Calculated properties

According to r²SCAN, orthorhombic AuBi (space group Cmcm) has an absorptive part of the interband relative permittivity at 3 eV of 15 and an absorptive part of the interband relative permittivity at 5 eV of 4.7. According to r²SCAN, orthorhombic Hf2ZrN (space group Cmmm) has an absorptive part of the interband relative permittivity at 0.5 eV of 41, an absorptive part of the interband relative permittivity at 0.75 eV of 24, an absorptive part of the interband relative permittivity at 1 eV of 19, an absorptive part of the interband relative permittivity at 1.25 eV of 23, an absorptive part of the interband relative permittivity at 1.5 eV of 26 and an absorptive part of the interband relative permittivity at 2 eV of 22. At the r²SCAN level, tetragonal La4AgIn3 (space group P4/mmm) shows an absorptive part of the interband relative permittivity at 3 eV of 9.5 and an absorptive part of the interband relative permittivity at 5 eV of 6.5. According to r²SCAN, tetragonal CaZn11 (space group I41/amd) has an absorptive part of the interband relative permittivity at 0.5 eV of 56, an absorptive part of the interband relative permittivity at 0.75 eV of 57, an absorptive part of the interband relative permittivity at 1 eV of 52, an absorptive part of the interband relative permittivity at 1.25 eV of 58, an absorptive part of the interband relative permittivity at 1.5 eV of 59 and an absorptive part of the interband relative permittivity at 2 eV of 47. According to r²SCAN, Y2CrZnAs2O2 (space group P-4m2) has an absorptive part of the interband relative permittivity at 0.5 eV of 17, an absorptive part of the interband relative permittivity at 0.75 eV of 5.0, an absorptive part of the interband relative permittivity at 1 eV of 8.2, an absorptive part of the interband relative permittivity at 1.25 eV of 5.1, an absorptive part of the interband relative permittivity at 1.5 eV of 0.65 and an absorptive part of the interband relative permittivity at 2 eV of 0.66. At the r²SCAN level, monoclinic Sc5Se6 (space group C2/m) shows an absorptive part of the interband relative permittivity at 0.5 eV of 16, an absorptive part of the interband relative permittivity at 0.75 eV of 16, an absorptive part of the interband relative permittivity at 1 eV of 5.0, an absorptive part of the interband relative permittivity at 1.25 eV of 2.4, an absorptive part of the interband relative permittivity at 1.5 eV of 1.7 and an absorptive part of the interband relative permittivity at 2 eV of 1.3. At the r²SCAN level, tetragonal Sr2AuIn8 (space group P4/mmm) shows an absorptive part of the interband relative permittivity at 0.5 eV of 98, an absorptive part of the interband relative permittivity at 0.75 eV of 92, an absorptive part of the interband relative permittivity at 1 eV of 52, an absorptive part of the interband relative permittivity at 1.25 eV of 44, an absorptive part of the interband relative permittivity at 1.5 eV of 36 and an absorptive part of the interband relative permittivity at 2 eV of 17. At the r²SCAN level, Y2Pt12Si7 (space group P-3) shows an absorptive part of the interband relative permittivity at 3 eV of 13 and an absorptive part of the interband relative permittivity at 5 eV of 10.